{"compound": "entrance-channel complex of the gas-phase NbI₅ + BH₃ → NbHI₄ + BH₂I exchange reaction", "system": "spin-zero state", "method": "ωB97X-D3(BJ)", "B-I distance (bond that the reaction forms) [Å]": 2.46, "B-I Mayer bond order (bond that the reaction forms)": 0.50}
{"compound": "pyridine adsorbed on hydroxylated anatase TiO2(001), with 4.7 terminal OH per nm²", "system": "molecularly adsorbed at 0.78 per nm²", "method": "RPBE-D3//r²SCAN+rVV10", "remark": "not checked against measurements; the real surface's reconstruction is left out", "adsorption energy (negative if bound) [eV]": -0.87}
{"compound": "W (single atom) / free-standing pristine 1L 1H-TaS₂", "system": "activated state for permeation through the membrane", "method": "rev-vdW-DF2", "deformation energy of the sheet [eV]": 5.97}
{"compound": "amorphous Si3N4 with 4.3 NH2 and 4.3 NH per nm²", "system": "reaction Ru(PhEt)(Et-chd) → Ru(PhEt)* + Et-chd (Ru(PhEt)(Et-chd) = (1-ethyl-1,4-cyclohexadiene)(ethylbenzene)ruthenium) at a full inhibitor layer of acetylacetone (enol) (bound by Hacac + NH2* → C5H7O2* + NH3; 3.4 per nm²), less one molecule per cell,, 1.16 nm² cell", "method": "optB88-vdW//r²SCAN+rVV10", "remark": "not checked against measurements; from a constrained structure, not a true saddle; its edge-sharing tetrahedra may be unusually reactive; one patch of a glass that a learned potential made; the slab has a lower form", "transition-state energy (relative to the separated reactants) [eV]": -0.15, "activation barrier (from the adsorbed state) [eV]": 0.97, "shift of the transition-state energy by the inhibitor (inhibited less uninhibited surface, each at its best site) [eV]": -1.10}
{"compound": "tetragonal (P42/nmc) ZrO₂:Sr with Sr at a cation-site fraction of 6.25% and compensating V_O at an O-site fraction of 3.12%", "system": "in-plane cell vectors of the polar phase's (001) plane scaled by -2% biaxial strain, own orientation of lowest energy, one special quasi-random Zr₃₀Sr₂O₆₂ cell", "method": "DFT (PBEsol)", "remark": "the same calculation in r2SCAN+rVV10 missed its lab check", "mean static permittivity (at fixed strain)": 41.5, "static permittivity normal to the film (at fixed strain, with its fourfold axis in the film's plane)": 55.1, "lowest principal static permittivity (at fixed strain)": 24.3, "middle principal static permittivity (at fixed strain)": 38.5, "highest principal static permittivity (at fixed strain)": 61.9}
{"compound": "amorphous In-Zn oxide (In:Zn = 1:1)", "system": "O atom (bonded to 1 In and 3 Zn; 3.39 Å from the defect) at an O vacancy (charge 0; the missing O was bonded to 4 In; nearest metals In at 1.9 Å, In at 2.1 Å, In at 2.2 Å, In at 2.4 Å and Zn at 3.5 Å)", "method": "DFT (r2SCAN)", "remark": "not checked against measurements; a learned potential made the glass; it may ionize in a larger cell; with the core hole its sign may differ", "initial-state O 1s binding-energy shift (relative to its element's mean in the defect-free film) [eV]": 0.04, "initial-state O 1s binding-energy shift (relative to the same atom without the defect) [eV]": -0.04}
{"compound": "crystalline silicon (Fd-3m) with 3.9×10²⁰ cm⁻³ of bismuth impurities occupying 0.781% of the lattice sites", "system": "periodic charge-neutral doping, pristine r2SCAN lattice constants, SOC not included", "method": "HSE06 on r²SCAN geometries", "remark": "not checked against measurements", "Fermi level above the conduction band edge (undoped host with as many electrons in rigid bands) [eV]": 0.166, "density of states at the Fermi level (undoped host with as many electrons in rigid bands) [per eV per cm³]": 4.3e+21}
{"compound": "N dangling bond (backed by two Si and one Al) near the interface of Si₃N₄ on the polar faces of Al₀.₂₅Ga₀.₇₅N", "system": "1.2 Å into the amorphous Si3N4 from interface 1, the metal face, (0001), of Al0.25Ga0.75N against Si3N4, total charge 0, reaction: N-H + H′2 → N-H′ + HH′", "method": "HSE06 + transition-state theory with a kT/h prefactor", "remark": "one path at one site in one model; an end point may not be fully relaxed; more than one step, with one saddle converged; not checked against measurements", "log10 of the zero-point-corrected forward rate per second (at 125 °C)": -1.2, "log10 of the zero-point-corrected forward rate per second (at 400 °C)": 4.8}